Compound; Symmetry; System; Theory; Specific surface energy [J m⁻²]
CsRb4Ca2As3; I4/mmm; (100) surface, 5.5 Å film; DFT (PBE); 0.2
TiSi; Cmmm; (010) face, slab thickness = 8.4 Å; DFT (PBE); 1.2